Q: What does transition-state theory with Eckart tunneling on r2SCAN-D4//ωB97X-D3(BJ) give for the gas-phase protolysis Ir(acac)(CO)2 + N2H4 → Ir(NH2NH)(CO)2 + Hacac (Hacac: acetylacetone (enol), acac: acetylacetonate) (remark: the same calculation in ωB97M-V missed its lab check on rates)?
A: The log10 of the bimolecular rate constant in cm³/(molecule·s) at 100 °C (high-pressure limit) is -25.3, the log10 of the bimolecular rate constant in cm³/(molecule·s) at 200 °C (high-pressure limit) is -23.0, the log10 of the bimolecular rate constant in cm³/(molecule·s) at 300 °C (high-pressure limit) is -21.4 and the log10 of the bimolecular rate constant in cm³/(molecule·s) at 400 °C (high-pressure limit) is -20.3.

Q: What does transition-state theory with Eckart tunneling on CCSD(T)//ωB97X-D3(BJ) give for the gas-phase silylation MoOCl3 + SiH4 → MoO(SiH3)Cl2 + HCl (remark: not checked against measurements; its basis overbinds saddles with such heavy atoms, so the barrier is probably too low)?
A: The log10 of the bimolecular rate constant in cm³/(molecule·s) at 100 °C (high-pressure limit) is -28.7, the log10 of the bimolecular rate constant in cm³/(molecule·s) at 200 °C (high-pressure limit) is -25.4, the log10 of the bimolecular rate constant in cm³/(molecule·s) at 300 °C (high-pressure limit) is -23.2 and the log10 of the bimolecular rate constant in cm³/(molecule·s) at 400 °C (high-pressure limit) is -21.6.

Task: estimate the transition-state theory with Eckart tunneling on PBE0-D3(BJ)//ωB97X-D3(BJ) result for the gas-phase abstraction Cu(iPr-amd) + H → Cu(CH3CH(CH3)NC(CH2)NCH(CH3)CH3) + H2 (iPr-amd: N,N'-diisopropylacetamidinate) (remark: not checked against measurements).
Answer: log10 of the bimolecular rate constant in cm³/(molecule·s) at 100 °C (high-pressure limit) -13.4, log10 of the bimolecular rate constant in cm³/(molecule·s) at 200 °C (high-pressure limit) -12.9, log10 of the bimolecular rate constant in cm³/(molecule·s) at 300 °C (high-pressure limit) -12.6 and log10 of the bimolecular rate constant in cm³/(molecule·s) at 400 °C (high-pressure limit) -12.3

Task: estimate the transition-state theory with Eckart tunneling on CCSD(T)//ωB97X-D3(BJ) result for the gas-phase silylation HfI4 + SiH4 → Hf(SiH3)I3 + HI (remark: not checked against measurements; its basis overbinds saddles with such heavy atoms, so the barrier is probably too low).
Answer: log10 of the bimolecular rate constant in cm³/(molecule·s) at 100 °C (high-pressure limit) -40.2, log10 of the bimolecular rate constant in cm³/(molecule·s) at 200 °C (high-pressure limit) -34.2, log10 of the bimolecular rate constant in cm³/(molecule·s) at 300 °C (high-pressure limit) -30.2 and log10 of the bimolecular rate constant in cm³/(molecule·s) at 400 °C (high-pressure limit) -27.4

Task: estimate the transition-state theory with Eckart tunneling on PW6B95-D3(BJ)//ωB97X-D3(BJ) result for SiH3N(CH3)2 + SiH4 → CH3N(CH3)SiH2SiH3 + H2 (silylation, gas phase) (remark: not checked against measurements).
Answer: log10 of the bimolecular rate constant in cm³/(molecule·s) at 100 °C (high-pressure limit) -43.8, log10 of the bimolecular rate constant in cm³/(molecule·s) at 200 °C (high-pressure limit) -37.5, log10 of the bimolecular rate constant in cm³/(molecule·s) at 300 °C (high-pressure limit) -33.4 and log10 of the bimolecular rate constant in cm³/(molecule·s) at 400 °C (high-pressure limit) -30.4

Q: What does transition-state theory with Eckart tunneling on r2SCAN-D4//ωB97X-D3(BJ) give for the gas-phase silylation Ru(dmpd)2 + SiH4 → Ru(SiH3)(dmpd) + Hdmpd (Hdmpd: 2,4-dimethyl-1,3-pentadiene, dmpd: 2,4-dimethylpentadienyl) (remark: not checked against measurements; in ωB97M-V at 300 °C it's limited by the products' separation, so only an upper bound; part of the path wasn't followed, so the barrier may be higher)?
A: The log10 of the bimolecular rate constant in cm³/(molecule·s) at 100 °C (high-pressure limit) is -30.7, the log10 of the bimolecular rate constant in cm³/(molecule·s) at 200 °C (high-pressure limit) is -25.1, the log10 of the bimolecular rate constant in cm³/(molecule·s) at 300 °C (high-pressure limit) is -21.5 and the log10 of the bimolecular rate constant in cm³/(molecule·s) at 400 °C (high-pressure limit) is -19.0.

Q: What does transition-state theory with Eckart tunneling on PBE0-D3(BJ)//ωB97X-D3(BJ) give for the gas-phase ligand exchange Ir(EtCp)(cod) + Al(CH3)3 → Ir(CH3)(cod) + Al(EtCp)(CH3)2 (cod: 1,5-cyclooctadiene) (remark: not checked against measurements)?
A: The log10 of the bimolecular rate constant in cm³/(molecule·s) at 100 °C (high-pressure limit) is -32.7, the log10 of the bimolecular rate constant in cm³/(molecule·s) at 200 °C (high-pressure limit) is -27.5, the log10 of the bimolecular rate constant in cm³/(molecule·s) at 300 °C (high-pressure limit) is -25.1 and the log10 of the bimolecular rate constant in cm³/(molecule·s) at 400 °C (high-pressure limit) is -23.6.

Task: estimate the transition-state theory with Eckart tunneling on r2SCAN-D4//ωB97X-D3(BJ) result for the gas-phase abstraction Ru(dmpd)2 + OH → Ru(CH3C(CH2)CHC(CH2)CH2)(dmpd) + H2O (dmpd: 2,4-dimethylpentadienyl) (remark: not checked against measurements; overstated, as the saddle lies below the reactants).
Answer: log10 of the bimolecular rate constant in cm³/(molecule·s) at 100 °C (high-pressure limit) -9.3, log10 of the bimolecular rate constant in cm³/(molecule·s) at 200 °C (high-pressure limit) -9.2, log10 of the bimolecular rate constant in cm³/(molecule·s) at 300 °C (high-pressure limit) -9.2 and log10 of the bimolecular rate constant in cm³/(molecule·s) at 400 °C (high-pressure limit) -9.4

Q: What does transition-state theory with Eckart tunneling on PBE0-D3(BJ)//ωB97X-D3(BJ) give for the gas-phase reaction Ru(EtCp)2 + SiH(NH2)3 → RuH(EtCp) + Si(NH2)3(cyclo[C(CH2CH3)CHCHCHCH]) (second reactant: a molecular model of a hydride on nitride; surface modeled: silicon nitride) (remark: not checked against measurements; in ωB97M-V at 300 °C it's limited by the products' separation, so only an upper bound; another of the model's groups binds in the highest saddle, which may lie too low)?
A: The log10 of the bimolecular rate constant in cm³/(molecule·s) at 100 °C (high-pressure limit) is -57.0, the log10 of the bimolecular rate constant in cm³/(molecule·s) at 200 °C (high-pressure limit) is -46.4, the log10 of the bimolecular rate constant in cm³/(molecule·s) at 300 °C (high-pressure limit) is -39.5 and the log10 of the bimolecular rate constant in cm³/(molecule·s) at 400 °C (high-pressure limit) is -34.7.

Task: estimate the transition-state theory with Eckart tunneling on PBE0-D3(BJ)//ωB97X-D3(BJ) result for the gas-phase reaction Mo(MeCp)(CO)2(NO) + Si(NH2)4 → Mo(NH2)(CO)2(NO) + Si(NH2)3(cyclo[C(CH3)CHCHCHCH]) (second reactant: a molecular model of an amino group; surface modeled: silicon nitride) (remark: not checked against measurements; in ωB97M-V at 300 °C it's limited by the products' separation, so only an upper bound; another of the model's groups binds in the highest saddle, which may lie too low).
Answer: log10 of the bimolecular rate constant in cm³/(molecule·s) at 100 °C (high-pressure limit) -44.2, log10 of the bimolecular rate constant in cm³/(molecule·s) at 200 °C (high-pressure limit) -36.3, log10 of the bimolecular rate constant in cm³/(molecule·s) at 300 °C (high-pressure limit) -31.5 and log10 of the bimolecular rate constant in cm³/(molecule·s) at 400 °C (high-pressure limit) -29.1

Q: What does transition-state theory with Eckart tunneling on PW6B95-D3(BJ)//ωB97X-D3(BJ) give for the gas-phase ligand exchange Ru(EtCp)(dmpd) + AlH3 → RuH(EtCp) + AlH2(dmpd) (dmpd: 2,4-dimethylpentadienyl) (remark: not checked against measurements; in ωB97M-V at 300 °C it's limited by the products' separation, so only an upper bound; one step's saddle wasn't found in DFT)?
A: The log10 of the bimolecular rate constant in cm³/(molecule·s) at 100 °C (high-pressure limit) is -36.9, the log10 of the bimolecular rate constant in cm³/(molecule·s) at 200 °C (high-pressure limit) is -30.3, the log10 of the bimolecular rate constant in cm³/(molecule·s) at 300 °C (high-pressure limit) is -25.9 and the log10 of the bimolecular rate constant in cm³/(molecule·s) at 400 °C (high-pressure limit) is -22.9.

Task: estimate the transition-state theory with Eckart tunneling on PBE0-D3(BJ)//ωB97X-D3(BJ) result for the exchange reaction SiH2Cl2(g) + Zn(C2H5)2(g) → SiH2ClCH2CH3(g) + Zn(C2H5)Cl(g) (remark: not checked against measurements).
Answer: log10 of the bimolecular rate constant in cm³/(molecule·s) at 100 °C (high-pressure limit) -25.6, log10 of the bimolecular rate constant in cm³/(molecule·s) at 200 °C (high-pressure limit) -23.4, log10 of the bimolecular rate constant in cm³/(molecule·s) at 300 °C (high-pressure limit) -22.0 and log10 of the bimolecular rate constant in cm³/(molecule·s) at 400 °C (high-pressure limit) -20.9

Task: estimate the transition-state theory with Eckart tunneling on r2SCAN-D4//ωB97X-D3(BJ) result for the gas-phase oxidative addition of N2H4 to Co(CO)3 to form Co(NH2)2(CO)3 (remark: the same calculation in ωB97M-V missed its lab check on rates; may be far slower at low pressure).
Answer: log10 of the bimolecular rate constant in cm³/(molecule·s) at 100 °C (high-pressure limit) -17.2, log10 of the bimolecular rate constant in cm³/(molecule·s) at 200 °C (high-pressure limit) -16.8, log10 of the bimolecular rate constant in cm³/(molecule·s) at 300 °C (high-pressure limit) -16.4 and log10 of the bimolecular rate constant in cm³/(molecule·s) at 400 °C (high-pressure limit) -16.1

Q: What does transition-state theory with Eckart tunneling on PBE0-D3(BJ)//ωB97X-D3(BJ) give for the gas-phase reaction Si(CH3)3(NHSi(CH3)3) + cyclo[NHSiH2NHSiH2] → Si(CH3)3(NHSiH2NHSiH2NHSi(CH3)3) (second reactant: a molecular model of a silazane ring of two Si; surface modeled: silicon nitride) (remark: not checked against measurements; a structure keeps a stray imaginary mode)?
A: The log10 of the bimolecular rate constant in cm³/(molecule·s) at 100 °C (high-pressure limit) is -27.7, the log10 of the bimolecular rate constant in cm³/(molecule·s) at 200 °C (high-pressure limit) is -25.6, the log10 of the bimolecular rate constant in cm³/(molecule·s) at 300 °C (high-pressure limit) is -24.1 and the log10 of the bimolecular rate constant in cm³/(molecule·s) at 400 °C (high-pressure limit) is -23.1.

Task: estimate the transition-state theory with Eckart tunneling on r2SCAN-D4//ωB97X-D3(BJ) result for the gas-phase protolysis Ru(EtCp)2 + CH3OH → Ru(CH3O)(EtCp) + EtCpH (EtCpH: 1-ethylcyclopentadiene) (remark: the same calculation in ωB97M-V missed its lab check on rates).
Answer: log10 of the bimolecular rate constant in cm³/(molecule·s) at 100 °C (high-pressure limit) -39.9, log10 of the bimolecular rate constant in cm³/(molecule·s) at 200 °C (high-pressure limit) -33.1, log10 of the bimolecular rate constant in cm³/(molecule·s) at 300 °C (high-pressure limit) -29.2 and log10 of the bimolecular rate constant in cm³/(molecule·s) at 400 °C (high-pressure limit) -26.9

Q: What does transition-state theory with Eckart tunneling on PBE0-D3(BJ)//ωB97X-D3(BJ) give for the gas-phase protolysis Rh(C2H4)2Cp + CH3OH → Rh(C2H4)2(CH3O) + CpH (remark: the same calculation in ωB97M-V missed its lab check on rates)?
A: The log10 of the bimolecular rate constant in cm³/(molecule·s) at 100 °C (high-pressure limit) is -32.8, the log10 of the bimolecular rate constant in cm³/(molecule·s) at 200 °C (high-pressure limit) is -29.0, the log10 of the bimolecular rate constant in cm³/(molecule·s) at 300 °C (high-pressure limit) is -26.5 and the log10 of the bimolecular rate constant in cm³/(molecule·s) at 400 °C (high-pressure limit) is -24.8.

Task: estimate the transition-state theory with Eckart tunneling on PW6B95-D3(BJ)//ωB97X-D3(BJ) result for the gas-phase oxidative addition Ru(tmm)(CO)2 + HI → RuH(tmm)I(CO)2 (tmm: trimethylenemethane) (remark: the same calculation in ωB97M-V missed its lab check on rates; in ωB97M-V at 300 °C it's limited by the product's own Gibbs energy, so only an upper bound; a species has a lower, rearranged form; needs a change of spin, so may be far slower; overstated, as the saddle lies below the reactants; may be far slower at low pressure; a species is a high-lying triplet, not what would really form).
Answer: log10 of the high-pressure-limit rate constant (cm³ molecule⁻¹ s⁻¹) for the singlet pathway at 100 °C -18.1, log10 of the high-pressure-limit rate constant (cm³ molecule⁻¹ s⁻¹) for the singlet pathway at 200 °C -16.8, log10 of the high-pressure-limit rate constant (cm³ molecule⁻¹ s⁻¹) for the singlet pathway at 300 °C -15.8 and log10 of the high-pressure-limit rate constant (cm³ molecule⁻¹ s⁻¹) for the singlet pathway at 400 °C -15.2

Q: What does transition-state theory with Eckart tunneling on ωB97M-V//ωB97X-D3(BJ) give for the gas-phase reaction Ru(chd)(CO)2 + SiH3OH → RuH(OSiH3)(chd)(CO)2 (second reactant: a molecular model of a lone silanol, in its smallest model; surface modeled: silica; chd: 1,3-cyclohexadiene) (remark: not checked against measurements)?
A: The log10 of the bimolecular rate constant in cm³/(molecule·s) at 100 °C (high-pressure limit) is -25.5, the log10 of the bimolecular rate constant in cm³/(molecule·s) at 200 °C (high-pressure limit) is -23.4, the log10 of the bimolecular rate constant in cm³/(molecule·s) at 300 °C (high-pressure limit) is -22.0 and the log10 of the bimolecular rate constant in cm³/(molecule·s) at 400 °C (high-pressure limit) is -21.0.

Q: What does transition-state theory with Eckart tunneling on PW6B95-D3(BJ)//ωB97X-D3(BJ) give for the gas-phase addition MoO2(acac)2 + HCl → MoO(acac)2(OH)Cl (acac: acetylacetonate) (remark: not checked against measurements; part of the path wasn't followed, so the barrier may be higher; may be far slower at low pressure)?
A: The log10 of the bimolecular rate constant in cm³/(molecule·s) at 100 °C (high-pressure limit) is -24.2, the log10 of the bimolecular rate constant in cm³/(molecule·s) at 200 °C (high-pressure limit) is -22.1, the log10 of the bimolecular rate constant in cm³/(molecule·s) at 300 °C (high-pressure limit) is -20.7 and the log10 of the bimolecular rate constant in cm³/(molecule·s) at 400 °C (high-pressure limit) is -19.7.

Q: What does transition-state theory with Eckart tunneling on CCSD(T)//ωB97X-D3(BJ) (ωB97X-V for some structures) give for the gas-phase ligand exchange WF6 + BH3 → WHF5 + BH2F (remark: not checked against measurements; its basis overbinds saddles with such heavy atoms, so the barrier is probably too low)?
A: The log10 of the bimolecular rate constant in cm³/(molecule·s) at 100 °C (high-pressure limit) is -17.1, the log10 of the bimolecular rate constant in cm³/(molecule·s) at 200 °C (high-pressure limit) is -16.1, the log10 of the bimolecular rate constant in cm³/(molecule·s) at 300 °C (high-pressure limit) is -15.5 and the log10 of the bimolecular rate constant in cm³/(molecule·s) at 400 °C (high-pressure limit) is -15.0.

Task: estimate the transition-state theory with Eckart tunneling on ωB97M-V//ωB97X-D3(BJ) result for the vapor-phase conversion of MoCl5 to Mo((CH3)3CNH)Cl4 by protonolysis with (CH3)3CNH2 (byproduct HCl) (remark: this method missed its lab check on rates).
Answer: log10 of the bimolecular rate constant in cm³/(molecule·s) at 100 °C (high-pressure limit) -18.3, log10 of the bimolecular rate constant in cm³/(molecule·s) at 200 °C (high-pressure limit) -17.7, log10 of the bimolecular rate constant in cm³/(molecule·s) at 300 °C (high-pressure limit) -17.3 and log10 of the bimolecular rate constant in cm³/(molecule·s) at 400 °C (high-pressure limit) -17.0

Task: estimate the transition-state theory with Eckart tunneling on CCSD(T)//ωB97X-D3(BJ) result for the gas-phase reaction Al(CH3)3 + HOSiH2OSiH2OH → Al(OSiH2OSiH2OH)(CH3)2 + CH4 (second reactant: a molecular model of a pair of neighbouring silanols; surface modeled: silica) (remark: not checked against measurements; a proton relay through the neighboring OH wasn't searched, and can be far lower; overstated, as the saddle lies below the reactants).
Answer: log10 of the bimolecular rate constant in cm³/(molecule·s) at 100 °C (high-pressure limit) -13.1, log10 of the bimolecular rate constant in cm³/(molecule·s) at 200 °C (high-pressure limit) -13.7, log10 of the bimolecular rate constant in cm³/(molecule·s) at 300 °C (high-pressure limit) -14.0 and log10 of the bimolecular rate constant in cm³/(molecule·s) at 400 °C (high-pressure limit) -14.2

Task: estimate the transition-state theory with Eckart tunneling on r2SCAN-D4//ωB97X-D3(BJ) result for the gas-phase reaction HfCl4 + B(OH)(OSiH3)2 → Hf(OB(OSiH3)2)Cl3 + HCl (second reactant: a molecular model of boron's hydroxyl; surface modeled: silica) (remark: not checked against measurements; another of the model's groups binds in the highest saddle, which may lie too low).
Answer: log10 of the bimolecular rate constant in cm³/(molecule·s) at 100 °C (high-pressure limit) -15.1, log10 of the bimolecular rate constant in cm³/(molecule·s) at 200 °C (high-pressure limit) -15.1, log10 of the bimolecular rate constant in cm³/(molecule·s) at 300 °C (high-pressure limit) -15.2 and log10 of the bimolecular rate constant in cm³/(molecule·s) at 400 °C (high-pressure limit) -15.2

Q: What does transition-state theory with Eckart tunneling on PBE0-D3(BJ)//ωB97X-D3(BJ) give for the gas-phase abstraction WBr5 + CH3 → WBr4 + CH3Br (remark: not checked against measurements; overstated, as the saddle lies below the reactants; strong spin-orbit coupling is left out)?
A: The log10 of the bimolecular rate constant in cm³/(molecule·s) at 100 °C (high-pressure limit) is -11.3, the log10 of the bimolecular rate constant in cm³/(molecule·s) at 200 °C (high-pressure limit) is -11.6, the log10 of the bimolecular rate constant in cm³/(molecule·s) at 300 °C (high-pressure limit) is -11.7 and the log10 of the bimolecular rate constant in cm³/(molecule·s) at 400 °C (high-pressure limit) is -11.8.

Q: What does transition-state theory with Eckart tunneling on r2SCAN-D4//ωB97X-D3(BJ) give for the exchange reaction TiBr4(g) + SiH2Cl2(g) → TiBr3Cl(g) + SiH2BrCl(g) (remark: not checked against measurements)?
A: The log10 of the bimolecular rate constant in cm³/(molecule·s) at 100 °C (high-pressure limit) is -29.3, the log10 of the bimolecular rate constant in cm³/(molecule·s) at 200 °C (high-pressure limit) is -26.1, the log10 of the bimolecular rate constant in cm³/(molecule·s) at 300 °C (high-pressure limit) is -24.0 and the log10 of the bimolecular rate constant in cm³/(molecule·s) at 400 °C (high-pressure limit) is -22.6.

Task: estimate the transition-state theory with Eckart tunneling on ωB97M-V//ωB97X-D3(BJ) result for the gas-phase ligand exchange Rh(hfac)(CO)2 + AlH3 → RhH(CO)2 + AlH2(hfac) (hfac: hexafluoroacetylacetonate) (remark: not checked against measurements; in ωB97M-V at 300 °C it's limited by collisions, so only an upper bound; overstated, as the saddle lies below the reactants; the pair may be trapped as a complex).
Answer: log10 of the bimolecular rate constant in cm³/(molecule·s) at 100 °C (high-pressure limit) -9.4, log10 of the bimolecular rate constant in cm³/(molecule·s) at 200 °C (high-pressure limit) -9.3, log10 of the bimolecular rate constant in cm³/(molecule·s) at 300 °C (high-pressure limit) -9.3 and log10 of the bimolecular rate constant in cm³/(molecule·s) at 400 °C (high-pressure limit) -9.2

Task: estimate the transition-state theory with Eckart tunneling on ωB97M-V//ωB97X-D3(BJ) result for the gas-phase reaction HfCp2Cl2 + B(OH)(OSiH3)2 → Hf(OB(OSiH3)2)CpCl2 + CpH (second reactant: a molecular model of boron's hydroxyl; surface modeled: silica) (remark: not checked against measurements; part of the path wasn't followed, so the barrier may be higher).
Answer: log10 of the bimolecular rate constant in cm³/(molecule·s) at 100 °C (high-pressure limit) -26.1, log10 of the bimolecular rate constant in cm³/(molecule·s) at 200 °C (high-pressure limit) -24.1, log10 of the bimolecular rate constant in cm³/(molecule·s) at 300 °C (high-pressure limit) -22.8 and log10 of the bimolecular rate constant in cm³/(molecule·s) at 400 °C (high-pressure limit) -21.8

Q: What does transition-state theory with Eckart tunneling on PBE0-D3(BJ)//ωB97X-D3(BJ) give for ZrCl4 + SiH2Cl2 → Zr(SiHCl2)Cl3 + HCl (silylation, gas phase) (remark: not checked against measurements)?
A: The log10 of the bimolecular rate constant in cm³/(molecule·s) at 100 °C (high-pressure limit) is -38.6, the log10 of the bimolecular rate constant in cm³/(molecule·s) at 200 °C (high-pressure limit) is -33.4, the log10 of the bimolecular rate constant in cm³/(molecule·s) at 300 °C (high-pressure limit) is -30.0 and the log10 of the bimolecular rate constant in cm³/(molecule·s) at 400 °C (high-pressure limit) is -27.6.

Task: estimate the transition-state theory with Eckart tunneling on PBE0-D3(BJ)//ωB97X-D3(BJ) result for the protonolysis reaction SiCl4(g) + HN(CH3)2(g) → SiCl3N(CH3)2(g) + HCl(g) (remark: the same calculation in ωB97M-V missed its lab check on rates).
Answer: log10 of the bimolecular rate constant in cm³/(molecule·s) at 100 °C (high-pressure limit) -18.9, log10 of the bimolecular rate constant in cm³/(molecule·s) at 200 °C (high-pressure limit) -18.0, log10 of the bimolecular rate constant in cm³/(molecule·s) at 300 °C (high-pressure limit) -17.4 and log10 of the bimolecular rate constant in cm³/(molecule·s) at 400 °C (high-pressure limit) -16.9

Q: What does transition-state theory with Eckart tunneling on r2SCAN-D4//ωB97X-D3(BJ) give for the gas-phase protolysis IrF6 + CH3CH(CH3)OH → Ir(CH3CH(CH3)O)F5 + HF (remark: the same calculation in ωB97M-V missed its lab check on rates; strong spin-orbit coupling is left out)?
A: The log10 of the bimolecular rate constant in cm³/(molecule·s) at 100 °C (high-pressure limit) is -31.2, the log10 of the bimolecular rate constant in cm³/(molecule·s) at 200 °C (high-pressure limit) is -27.4, the log10 of the bimolecular rate constant in cm³/(molecule·s) at 300 °C (high-pressure limit) is -24.9 and the log10 of the bimolecular rate constant in cm³/(molecule·s) at 400 °C (high-pressure limit) is -23.1.

Task: estimate the transition-state theory with Eckart tunneling on r2SCAN-D4//ωB97X-D3(BJ) result for the gas-phase ligand exchange ZrCl4 + Si2H6 → ZrHCl3 + SiH3SiH2Cl (remark: not checked against measurements).
Answer: log10 of the bimolecular rate constant in cm³/(molecule·s) at 100 °C (high-pressure limit) -30.4, log10 of the bimolecular rate constant in cm³/(molecule·s) at 200 °C (high-pressure limit) -27.0, log10 of the bimolecular rate constant in cm³/(molecule·s) at 300 °C (high-pressure limit) -24.8 and log10 of the bimolecular rate constant in cm³/(molecule·s) at 400 °C (high-pressure limit) -23.2

Task: estimate the transition-state theory with Eckart tunneling on PW6B95-D3(BJ)//ωB97X-D3(BJ) result for the gas-phase ligand exchange IrCp(CO)2 + AlH3 → IrH(CO)2 + AlH2Cp (remark: not checked against measurements; in ωB97M-V at 300 °C it's limited by the products' separation, so only an upper bound; one step's saddle wasn't found in DFT).
Answer: log10 of the bimolecular rate constant in cm³/(molecule·s) at 100 °C (high-pressure limit) -21.8, log10 of the bimolecular rate constant in cm³/(molecule·s) at 200 °C (high-pressure limit) -18.7, log10 of the bimolecular rate constant in cm³/(molecule·s) at 300 °C (high-pressure limit) -17.1 and log10 of the bimolecular rate constant in cm³/(molecule·s) at 400 °C (high-pressure limit) -16.5